With r²SCAN, we obtain for La at the Σ9 (114)[1-10] symmetric tilt grain boundary in bcc Mo (one solute atom per 0.84 nm²) (remark: not checked against measurements) a ΔE_seg,FS from substitutional bulk Mo, solute in as-cleaved position, negative if bound of -5.07 eV.